Computed values

Formula & System & Functional & Remark & Result \\
\hline
otherwise H-terminated Si(111) & band of the bend of SiH bonded to two Cl and Si (2 modes per cell) at the reacting site after the step SiHCl3(g) → SiHCl2* + Cl* (at two neighbouring top atoms (bare Si and bare Si)), 1.2 nm² supercell & rev-vdW-DF2 & the product may have lower forms & intensity-weighted average harmonic wavenumber 740 cm^-1 \\
bare Mo(110) & band of the bend of CH bonded to two C and two Mo (the 7th highest in wavenumber of 7 such; 3 modes per cell) at the reacting site before the step C5H5* → C5H4* + H* (earlier: Cp is adsorbed alone), 1.1 nm² cell & r²SCAN+rVV10 & such values missed their lab check in r2SCAN+rVV10 & intensity-weighted average harmonic wavenumber 771 cm^-1; harmonic frequency with H replaced by D 611 cm^-1 \\
α-cristobalite SiO2(101) with 4.9 single silanols per nm² & band of the Si-O stretch of O bonded to Al and Si (mixed with the Al-O stretch of O bonded to Al and Si; one mode per cell) at the reacting site after the step Al-O-H* + HfCl4 → Al-O-HfCl3* + HCl (earlier: AlMe3 monomer binds at O-H and loses Me as CH4, then H2O replaces the grafted group's Me with OH, releasing CH4 (twice)), 1.6 nm² cell & r²SCAN+rVV10 & such values missed their lab check in r2SCAN+rVV10; the product may have lower forms & harmonic wavenumber 1131 cm^-1; harmonic frequency with H replaced by D 1132 cm^-1 \\
hydroxylated α-Al$_{2}$O$_{3}$(0001) slab bearing 15.3 bridging OH per square nanometer of surface & band of the O-H stretch of hydrogen-bonded OH bonded to two Al (the lower in wavenumber of 2 such; one mode per cell) at the reacting site before the step O-SiMe3* + AlMe3 → O-AlMe2* + SiMe4 (earlier: SiMe3(NMe2) binds at O-H and loses NMe2 as HNMe2), 1.4 nm² supercell & rev-vdW-DF2 & such values missed their lab check in r2SCAN+rVV10 & harmonic wavenumber 3441 cm^-1 \\